{"compound": "3C-SiC", "space_group": "F-43m", "system": "N_C–B_C, 3C polytype, charge +1, spin 1/2, about Cs symmetry, nucleus: N with 4 Si at 1.88 to 1.92 Å, part of the defect, 3.11 Å from the atom with the most spin", "method": "PBEsol on HSE06 geometries", "¹⁴N Fermi contact hyperfine constant [MHz]": -0.42, "nitrogen-14 anisotropic hyperfine parameter (A∥ − a)/2 [MHz]": 0.03, "¹⁴N NQCC [MHz]": -0.35, "Voronoi spin population of the atom [electrons]": -0.001}
{"compound": "hexagonal BN", "system": "Mg_B, at the measured lattice, charge 0, spin 1/2, about C1 symmetry, nucleus: N with 2 B at 1.39 to 1.41 Å and 1 Mg at 1.93 Å, 2.72 Å from the atom with the most spin", "method": "r²SCAN on HSE06 geometries", "remark": "in a test radical the isotropic part was over 25% off the all-electron value", "¹⁴N Fermi contact hyperfine constant [MHz]": 27.9, "nitrogen-14 anisotropic hyperfine parameter (A∥ − a)/2 [MHz]": 10.6}
{"compound": "wurtzite AlN", "space_group": "P63mc", "system": "O_N–Ca_Al, charge +1, spin 1/2, about C1 symmetry, nucleus: N with 3 Al at 1.90 to 1.94 Å and 1 Ca at 2.22 Å, with the most spin", "method": "PBEsol on HSE06 geometries", "¹⁴N Fermi contact hyperfine constant [MHz]": 14.9, "nitrogen-14 anisotropic hyperfine parameter (A∥ − a)/2 [MHz]": 24.9, "¹⁴N NQCC [MHz]": 3.31, "Voronoi spin population of the atom [electrons]": 0.533}
{"compound": "alpha-GaN", "system": "Ag_Ga, charge -1, spin 1/2, about C3v symmetry, nucleus: N with 3 Ga at 1.92 to 1.93 Å and 1 Ag at 2.14 Å, with the most spin", "method": "PBEsol on HSE06 geometries", "¹⁴N Fermi contact hyperfine constant [MHz]": 22.3, "nitrogen-14 anisotropic hyperfine parameter (A∥ − a)/2 [MHz]": 15.8, "¹⁴N NQCC [MHz]": 1.57, "Voronoi spin population of the atom [electrons]": 0.326}
{"compound": "Si2N2O", "space_group": "Cmc21", "system": "Al on Si's site next to N on O's site, charge 0, spin 1, about C1 symmetry, nucleus: N with 3 Si at 1.70 to 1.74 Å, 2.73 Å from the atom with the most spin", "method": "r²SCAN on HSE06 geometries", "remark": "in a test radical the isotropic part was over 25% off the all-electron value", "¹⁴N Fermi contact hyperfine constant [MHz]": 4.32, "nitrogen-14 anisotropic hyperfine parameter (A∥ − a)/2 [MHz]": 2.24}
{"compound": "β-Si3N4", "system": "Si_N–Si_N, charge +1, spin 1/2, on the N site with 3 Si at a mean 1.73 Å and the N site with 3 Si at a mean 1.73 Å, about C3 symmetry, nucleus: N with 3 Si at 1.78 Å, 5.29 Å from the atom with the most spin", "method": "DD-PBE0 on HSE06 geometries", "remark": "this charge is never the stable one", "¹⁴N Fermi contact hyperfine constant [MHz]": 8.16, "nitrogen-14 anisotropic hyperfine parameter (A∥ − a)/2 [MHz]": 3.42, "¹⁴N NQCC [MHz]": -1.41, "Voronoi spin population of the atom [electrons]": 0.064}
{"compound": "zinc blende InP", "system": "P_In–N_P, charge +1, spin 1/2, about C3v symmetry, nucleus: N with 3 In at 2.21 Å, part of the defect and with the most spin", "method": "r²SCAN on HSE06 geometries", "remark": "this charge is never the stable one; in a test radical the isotropic part was over 25% off the all-electron value", "¹⁴N Fermi contact hyperfine constant [MHz]": 59.4, "nitrogen-14 anisotropic hyperfine parameter (A∥ − a)/2 [MHz]": 36.8}
{"compound": "HfZrO4", "space_group": "Pc", "system": "N on O's site next to Y on Hf's site, polar orthorhombic phase, Hf and Zr in alternate (001) planes, charge +3, spin 1/2, on the O site with 2 Hf and 1 Zr at a mean 2.11 Å, about C1 symmetry, nucleus: N with 2 O at 1.33 to 1.35 Å, 2 Zr at 2.26 to 2.74 Å and 1 Y at 2.34 Å, part of the defect and with the most spin", "method": "DD-PBE0 on HSE06 geometries", "¹⁴N Fermi contact hyperfine constant [MHz]": 27.7, "nitrogen-14 anisotropic hyperfine parameter (A∥ − a)/2 [MHz]": 33.5, "¹⁴N NQCC [MHz]": 4.81, "Voronoi spin population of the atom [electrons]": 0.535}
{"compound": "ZrSiO4", "space_group": "I41/amd", "system": "La on Zr's site next to N on O's site, charge +1, spin 1/2, about C1 symmetry, nucleus: N with 1 O at 1.37 Å, 1 Si at 1.81 Å, 1 Zr at 2.26 Å and 1 La at 2.64 Å, part of the defect and with the most spin", "method": "r²SCAN on HSE06 geometries", "remark": "a lower, rearranged state exists; in a test radical the isotropic part was over 25% off the all-electron value", "¹⁴N Fermi contact hyperfine constant [MHz]": 57.6, "nitrogen-14 anisotropic hyperfine parameter (A∥ − a)/2 [MHz]": 36.3}